Task: estimate the r2SCAN ΔSCF result for a Zn atom (neighbours O at 1.96, 1.98, 2.12 and 2.23 Å; H at 1.81 Å; nearest metal Zn at 2.68 Å; 1.81 Å from the defect) at an O vacancy with one H 4.2 Å away (charge -1; as H on metal; the missing O was bonded to 2 In and 2 Zn; the metals nearest to the vacant site are In at 1.6 Å, Zn at 2.0 Å, Zn at 2.5 Å, In at 3.1 Å and Zn at 3.3 Å) in amorphous In-Zn oxide (In:Zn = 1:2) (remark: not checked against measurements; a learned potential made the glass; it may ionize in a larger cell; metals trap two of the electrons, and in HSE06 such forms are almost never as stable as charge +1; without the cell's charged background, about 0.2 eV higher per unit of positive charge).
Answer: Zn 2p XPS binding energy shift vs. the mean over Zn atoms in the defect-free film -0.06 eV